* β-Si₃N₄ in P6₃/m, Na interstitial (Naᵢ), defect charge +1, concentration 1e20 cm⁻³, carrier-phonon scattering not included: PBEsol (partly with r2SCAN force constants) + T-matrix and Boltzmann transport (remark: the same calculation in r2SCAN missed its lab check on dopants that give free carriers; the defect's scattering is probably a little low; this method makes the pure crystal's conductivity far too high; rough, as an atom is too loosely held to be harmonic) mean phonon-defect scattering rate (2 THz) 1.3 ns⁻¹, mean phonon-defect scattering rate (3 THz) 13 ns⁻¹, mean phonon-defect scattering rate (4 THz) 8.9 ns⁻¹, mean phonon-defect scattering rate (6 THz) 27 ns⁻¹, mean phonon-defect scattering rate (8 THz) 90 ns⁻¹, mean phonon-defect scattering rate (12 THz) 36 ns⁻¹
* rutile SnO2 in P42/mnm, La on Sn's site, charge -1, no free-carrier scattering, 1e20 defects/cm³: PBEsol (partly with r2SCAN force constants) + T-matrix and Boltzmann transport (remark: the same calculation in r2SCAN missed its lab check on dopants that give free carriers; the defect's scattering is probably a little low) mean phonon-defect scattering rate (1.5 THz) 7.8 ns⁻¹, mean phonon-defect scattering rate (2 THz) 47 ns⁻¹, mean phonon-defect scattering rate (3 THz) 92 ns⁻¹, mean phonon-defect scattering rate (4 THz) 100 ns⁻¹, mean phonon-defect scattering rate (6 THz) 120 ns⁻¹, mean phonon-defect scattering rate (8 THz) 76 ns⁻¹
* 4H-SiC, Ca substituting for C (Ca_C), 4H, Ca substituting for C(h) in an off-center geometry, charge +3, 1 unpaired electron, [Ca_C] = 1e20 cm⁻³, free-carrier scattering not included: HSE06 (partly with r2SCAN force constants) + T-matrix and Boltzmann transport (remark: the same calculation in r2SCAN missed its lab check on dopants that give free carriers; the defect's scattering is probably a little low; leaves out scattering by the defect's spin or reorientation; rough, as its electronic state depends on the k-points) mean phonon-defect scattering rate (2 THz) 5.3 ns⁻¹, mean phonon-defect scattering rate (3 THz) 220 ns⁻¹, mean phonon-defect scattering rate (4 THz) 60 ns⁻¹, mean phonon-defect scattering rate (6 THz) 160 ns⁻¹, mean phonon-defect scattering rate (8 THz) 200 ns⁻¹, mean phonon-defect scattering rate (12 THz) 190 ns⁻¹
* wurtzite AlN, Ru substituting for Al (Ru_Al), defect conc. 1E20/cm3, q = -2, 3 unpaired e⁻, excl. free-carrier scattering: PBEsol (partly with r2SCAN force constants) + T-matrix and Boltzmann transport (remark: the same calculation in r2SCAN missed its lab check on dopants that give free carriers; the defect's scattering is probably a little low; leaves out scattering by the defect's spin or reorientation) mean phonon-defect scattering rate (2 THz) 6.1 ns⁻¹, mean phonon-defect scattering rate (3 THz) 260 ns⁻¹, mean phonon-defect scattering rate (4 THz) 73 ns⁻¹, mean phonon-defect scattering rate (6 THz) 180 ns⁻¹, mean phonon-defect scattering rate (8 THz) 170 ns⁻¹, mean phonon-defect scattering rate (12 THz) 170 ns⁻¹
* ZnTe in F-43m, C substituting for Te (C_Te), defect charge -2, concentration 1e20 cm⁻³, carrier-phonon scattering not included: r2SCAN + T-matrix and Boltzmann transport (remark: this method missed its lab check on dopants that give free carriers; the defect's scattering is probably a little low) mean phonon-defect scattering rate (0.5 THz) 0.16 ns⁻¹, mean phonon-defect scattering rate (1 THz) 2.9 ns⁻¹, mean phonon-defect scattering rate (1.5 THz) 31 ns⁻¹, mean phonon-defect scattering rate (2 THz) 100 ns⁻¹
* wurtzite BeO, N interstitial (Nᵢ), defect charge -1, concentration 1e20 cm⁻³, carrier-phonon scattering not included: HSE06 (partly with r2SCAN force constants) + T-matrix and Boltzmann transport (remark: the same calculation in r2SCAN missed its lab check on dopants that give free carriers; the defect's scattering is probably a little low) mean phonon-defect scattering rate (3 THz) 2.9 ns⁻¹, mean phonon-defect scattering rate (4 THz) 12 ns⁻¹, mean phonon-defect scattering rate (6 THz) 220 ns⁻¹, mean phonon-defect scattering rate (8 THz) 160 ns⁻¹, mean phonon-defect scattering rate (12 THz) 130 ns⁻¹, mean phonon-defect scattering rate (16 THz) 120 ns⁻¹
* c-BN, La substituting for B (La_B), defect charge +2, concentration 1e20 cm⁻³, carrier-phonon scattering not included: HSE06 (partly with r2SCAN force constants) + T-matrix and Boltzmann transport (remark: the same calculation in r2SCAN missed its lab check on dopants that give free carriers; the defect's scattering is probably a little low; from a small supercell, whose images affect the defect strongly) mean phonon-defect scattering rate (3 THz) 6.0 ns⁻¹, mean phonon-defect scattering rate (4 THz) 90 ns⁻¹, mean phonon-defect scattering rate (6 THz) 400 ns⁻¹, mean phonon-defect scattering rate (8 THz) 100 ns⁻¹, mean phonon-defect scattering rate (12 THz) 89 ns⁻¹, mean phonon-defect scattering rate (16 THz) 150 ns⁻¹
* wurtzite InN in P63mc, Si on In's site, charge +1, no free-carrier scattering, 1e20 defects/cm³: r2SCAN + T-matrix and Boltzmann transport (remark: this method missed its lab check on dopants that give free carriers; the defect's scattering is probably a little low) mean phonon-defect scattering rate (0.5 THz) 0.024 ns⁻¹, mean phonon-defect scattering rate (1 THz) 0.38 ns⁻¹, mean phonon-defect scattering rate (1.5 THz) 1.9 ns⁻¹, mean phonon-defect scattering rate (2 THz) 6.3 ns⁻¹, mean phonon-defect scattering rate (3 THz) 39 ns⁻¹, mean phonon-defect scattering rate (4 THz) 62 ns⁻¹
* ZnInGaO4 in R3m, Mn on Zn's site, ordered model, charge +3, 2 unpaired electrons, no free-carrier scattering, 1e20 defects/cm³: r2SCAN + T-matrix and Boltzmann transport (remark: this method missed its lab check on dopants that give free carriers; the defect's scattering is probably a little low; leaves out scattering by the defect's spin or reorientation; the real, disordered material conducts heat much less well) mean phonon-defect scattering rate (0.5 THz) 0.12 ns⁻¹, mean phonon-defect scattering rate (1 THz) 3.2 ns⁻¹, mean phonon-defect scattering rate (1.5 THz) 36 ns⁻¹, mean phonon-defect scattering rate (2 THz) 190 ns⁻¹, mean phonon-defect scattering rate (3 THz) 99 ns⁻¹, mean phonon-defect scattering rate (4 THz) 130 ns⁻¹
* zinc-blende GaSb in F-43m, Cl on Sb's site, charge +2, no free-carrier scattering, 1e20 defects/cm³: r2SCAN + T-matrix and Boltzmann transport (remark: this method missed its lab check on dopants that give free carriers; the defect's scattering is probably a little low; rough, as an atom is too loosely held to be harmonic) mean phonon-defect scattering rate (0.5 THz) 2.3 ns⁻¹, mean phonon-defect scattering rate (1 THz) 140 ns⁻¹, mean phonon-defect scattering rate (1.5 THz) 60 ns⁻¹, mean phonon-defect scattering rate (2 THz) 81 ns⁻¹, mean phonon-defect scattering rate (3 THz) 97 ns⁻¹
* wurtzite GaN in P6₃mc, Mn substituting for Ga (Mn_Ga), defect conc. 1E20/cm3, q = +2, 2 unpaired e⁻, excl. free-carrier scattering: r2SCAN + T-matrix and Boltzmann transport (remark: this method missed its lab check on dopants that give free carriers; the defect's scattering is probably a little low; leaves out scattering by the defect's spin or reorientation; the change in the bonds probably reaches beyond the atoms calculated) mean phonon-defect scattering rate (1 THz) 0.014 ns⁻¹, mean phonon-defect scattering rate (1.5 THz) 0.085 ns⁻¹, mean phonon-defect scattering rate (2 THz) 0.32 ns⁻¹, mean phonon-defect scattering rate (3 THz) 2.3 ns⁻¹, mean phonon-defect scattering rate (4 THz) 13 ns⁻¹, mean phonon-defect scattering rate (6 THz) 57 ns⁻¹
* c-In₂O₃, Ba substituting for In (Ba_In), S₆ site of the In sublattice, net charge -1, 1x10^20 defects per cm^3, ignoring scattering by free electrons and holes: PBEsol (partly with r2SCAN force constants) + T-matrix and Boltzmann transport (remark: the same calculation in r2SCAN missed its lab check on dopants that give free carriers; the defect's scattering is probably a little low; rough, as an atom is too loosely held to be harmonic) mean phonon-defect scattering rate (0.5 THz) 0.047 ns⁻¹, mean phonon-defect scattering rate (1 THz) 4.1 ns⁻¹, mean phonon-defect scattering rate (1.5 THz) 12 ns⁻¹, mean phonon-defect scattering rate (2 THz) 35 ns⁻¹, mean phonon-defect scattering rate (3 THz) 67 ns⁻¹, mean phonon-defect scattering rate (4 THz) 59 ns⁻¹
* wurtzite ZnO in P63mc, Co on Zn's site, charge +1, 4 unpaired electrons, no free-carrier scattering, 1e20 defects/cm³: HSE06 (partly with r2SCAN force constants) + T-matrix and Boltzmann transport (remark: the same calculation in r2SCAN missed its lab check on dopants that give free carriers; the defect's scattering is probably a little low; leaves out scattering by the defect's spin or reorientation; the change in the bonds probably reaches beyond the atoms calculated) mean phonon-defect scattering rate (1.5 THz) 0.40 ns⁻¹, mean phonon-defect scattering rate (2 THz) 1.2 ns⁻¹, mean phonon-defect scattering rate (3 THz) 17 ns⁻¹, mean phonon-defect scattering rate (4 THz) 20 ns⁻¹
* diamond-cubic Ge, substitutional Nb (Nb_Ge), defect charge +1, off-center Nb resembling an interstitial next to a vacancy, scattering by free carriers excluded, 1e20 defects per cm³: HSE06 (partly with r2SCAN force constants) + T-matrix and Boltzmann transport (remark: the same calculation in r2SCAN missed its lab check on dopants that give free carriers; rough, as its electronic state depends on the k-points; the force constants are rough) mean phonon-defect scattering rate (0.5 THz) 0.069 ns⁻¹, mean phonon-defect scattering rate (1 THz) 1.2 ns⁻¹, mean phonon-defect scattering rate (1.5 THz) 12 ns⁻¹, mean phonon-defect scattering rate (2 THz) 79 ns⁻¹, mean phonon-defect scattering rate (3 THz) 150 ns⁻¹, mean phonon-defect scattering rate (4 THz) 170 ns⁻¹
* zinc-blende InP in F-43m, Cr substituting for In (Cr_In), neutral defect with 3 unpaired electrons, concentration 1 × 10²⁰ cm⁻³: PBEsol (partly with r2SCAN force constants) + T-matrix and Boltzmann transport (remark: the same calculation in r2SCAN missed its lab check; leaves out scattering by the defect's spin or reorientation; rough, as its electronic state depends on the k-points; sensitive to a small gap between the defect's levels) mean phonon-defect scattering rate (0.5 THz) 7.1 ns⁻¹, mean phonon-defect scattering rate (1 THz) 230 ns⁻¹, mean phonon-defect scattering rate (1.5 THz) 52 ns⁻¹, mean phonon-defect scattering rate (2 THz) 57 ns⁻¹, mean phonon-defect scattering rate (3 THz) 59 ns⁻¹